V5MgO10 [P1]; r2SCAN+U and HSE06 (remark: signs depend on the cell's orientation); piezoelectric strain constant d21 1.2 pC/N; piezoelectric strain constant d22 2.6 pC/N; piezoelectric strain constant d23 -0.3 pC/N; piezoelectric strain constant d24 -1.3 pC/N; piezoelectric strain constant d25 0.0 pC/N; piezoelectric strain constant d26 4.1 pC/N
Ga4Sb3As [P-43m]; r2SCAN+rVV10 and r2SCAN (remark: signs depend on the cell's orientation); piezoelectric strain constant d14 5.5 pC/N
PdSeS [P212121]; r2SCAN+rVV10 and r2SCAN (remark: signs depend on the cell's orientation); piezoelectric strain constant d14 -0.5 pC/N; piezoelectric strain constant d25 -1.0 pC/N; piezoelectric strain constant d36 -0.4 pC/N
AsS2 [C2]; r2SCAN+rVV10 and r2SCAN (remark: signs depend on the cell's orientation); piezoelectric strain constant d14 14.2 pC/N; piezoelectric strain constant d16 10.5 pC/N; piezoelectric strain constant d21 -8.1 pC/N; piezoelectric strain constant d22 44.1 pC/N; piezoelectric strain constant d23 -2.3 pC/N; piezoelectric strain constant d25 12.4 pC/N
Ba6AsP3 [R3]; r2SCAN+rVV10 and r2SCAN (remark: signs depend on the cell's orientation); piezoelectric strain constant d11 -0.9 pC/N; piezoelectric strain constant d14 0.5 pC/N; piezoelectric strain constant d15 5.3 pC/N; piezoelectric strain constant d22 0.1 pC/N; piezoelectric strain constant d31 -1.4 pC/N; piezoelectric strain constant d33 5.4 pC/N
Cu2InGaTe2Se2 [C2]; r2SCAN+rVV10 and r2SCAN (remark: signs depend on the cell's orientation); piezoelectric strain constant d34 -0.3 pC/N; piezoelectric strain constant d36 0.4 pC/N
wurtzite ZnO [P63mc]; r²SCAN (remark: signs depend on the cell's orientation); piezoelectric strain constant d15 -13.3 pC/N; piezoelectric strain constant d31 -5.9 pC/N; piezoelectric strain constant d33 12.0 pC/N; vs experimental value: piezoelectric coefficient d15 -8.3 pC/N (hexagonal), piezoelectric coefficient d31 -5 pC/N (303 K), piezoelectric coefficient d33 12.4 pC/N (representative bulk value)
C2H6KN4O4P [Fdd2]; r2SCAN+rVV10 and r2SCAN (remark: signs depend on the cell's orientation); piezoelectric strain constant d15 -5.7 pC/N; piezoelectric strain constant d24 -6.5 pC/N; piezoelectric strain constant d31 2.7 pC/N; piezoelectric strain constant d32 -0.4 pC/N; piezoelectric strain constant d33 -4.4 pC/N
V2HfCaO8 [I-4m2]; r²SCAN (remark: signs depend on the cell's orientation); piezoelectric strain constant d15 0.3 pC/N; piezoelectric strain constant d31 -1.0 pC/N
Ca3P4 [Fdd2]; r²SCAN (remark: signs depend on the cell's orientation); piezoelectric strain constant d15 -3.2 pC/N; piezoelectric strain constant d24 3.3 pC/N; piezoelectric strain constant d31 -0.6 pC/N; piezoelectric strain constant d32 0.5 pC/N; piezoelectric strain constant d33 -2.6 pC/N
NbAlO4 [Pnc2]; r²SCAN (remark: signs depend on the cell's orientation); piezoelectric strain constant d15 -22.2 pC/N; piezoelectric strain constant d24 21.9 pC/N; piezoelectric strain constant d31 -0.7 pC/N; piezoelectric strain constant d32 2.8 pC/N; piezoelectric strain constant d33 -3.2 pC/N
AlGaAg2S4 [I-4]; r²SCAN (remark: signs depend on the cell's orientation); piezoelectric strain constant d14 13.7 pC/N; piezoelectric strain constant d15 0.5 pC/N; piezoelectric strain constant d31 0.1 pC/N; piezoelectric strain constant d36 4.5 pC/N
GaAl2P3O12 [C2]; r²SCAN (remark: signs depend on the cell's orientation); piezoelectric strain constant d14 0.7 pC/N; piezoelectric strain constant d16 8.3 pC/N; piezoelectric strain constant d21 3.6 pC/N; piezoelectric strain constant d22 -3.1 pC/N; piezoelectric strain constant d23 -0.5 pC/N; piezoelectric strain constant d25 1.2 pC/N
MoNb12O33 [P1]; r²SCAN (remark: signs depend on the cell's orientation); piezoelectric strain constant d11 -0.2 pC/N; piezoelectric strain constant d12 0.1 pC/N; piezoelectric strain constant d13 0.1 pC/N; piezoelectric strain constant d14 -1.5 pC/N; piezoelectric strain constant d15 0.0 pC/N; piezoelectric strain constant d16 0.1 pC/N
KSnSb [P63mc]; r2SCAN+rVV10 and r2SCAN (remark: signs depend on the cell's orientation); piezoelectric strain constant d15 -3.9 pC/N; piezoelectric strain constant d31 -3.4 pC/N; piezoelectric strain constant d33 4.5 pC/N
Ca4LuO10B3 [Cm]; r²SCAN (remark: signs depend on the cell's orientation); piezoelectric strain constant d31 2.0 pC/N; piezoelectric strain constant d32 3.6 pC/N; piezoelectric strain constant d33 -3.6 pC/N; piezoelectric strain constant d35 -3.7 pC/N
Ga2Cu2TeS3 [C2]; r²SCAN (remark: signs depend on the cell's orientation); piezoelectric strain constant d14 0.2 pC/N; piezoelectric strain constant d16 0.1 pC/N; piezoelectric strain constant d21 0.1 pC/N; piezoelectric strain constant d22 0.2 pC/N; piezoelectric strain constant d23 -0.7 pC/N; piezoelectric strain constant d25 0.6 pC/N
Zn2Sr2O2TeS [P3m1]; r²SCAN (remark: signs depend on the cell's orientation); piezoelectric strain constant d15 -13.1 pC/N; piezoelectric strain constant d22 2.0 pC/N; piezoelectric strain constant d31 -3.4 pC/N; piezoelectric strain constant d33 5.3 pC/N
SnBe2SiP4 [I-4]; r²SCAN (remark: signs depend on the cell's orientation); piezoelectric strain constant d14 -1.2 pC/N; piezoelectric strain constant d15 -0.3 pC/N; piezoelectric strain constant d31 -0.4 pC/N; piezoelectric strain constant d36 -0.7 pC/N
Ag2IF·H2O [P21]; r2SCAN+rVV10 and r2SCAN (remark: signs depend on the cell's orientation); piezoelectric strain constant d14 -0.9 pC/N; piezoelectric strain constant d16 2.4 pC/N; piezoelectric strain constant d21 -0.6 pC/N; piezoelectric strain constant d22 4.0 pC/N; piezoelectric strain constant d23 -0.7 pC/N; piezoelectric strain constant d25 -0.9 pC/N
AlTa3P6O24 [R3]; r²SCAN (remark: signs depend on the cell's orientation); piezoelectric strain constant d11 0.0 pC/N; piezoelectric strain constant d14 -0.9 pC/N; piezoelectric strain constant d15 0.8 pC/N; piezoelectric strain constant d22 0.3 pC/N; piezoelectric strain constant d31 0.3 pC/N; piezoelectric strain constant d33 -1.8 pC/N
Bi2MgTiO6 [R3]; r²SCAN (remark: signs depend on the cell's orientation); piezoelectric strain constant d11 -5.3 pC/N; piezoelectric strain constant d14 43.7 pC/N; piezoelectric strain constant d15 145 pC/N; piezoelectric strain constant d22 56.7 pC/N; piezoelectric strain constant d31 5.2 pC/N; piezoelectric strain constant d33 19.1 pC/N
Hg3MgS4 [P-43m]; r2SCAN+rVV10 and r2SCAN (remark: signs depend on the cell's orientation); piezoelectric strain constant d14 31.4 pC/N
AlIn7Sb8 [F-43m]; r2SCAN+rVV10 and r2SCAN (remark: signs depend on the cell's orientation); piezoelectric strain constant d14 4.3 pC/N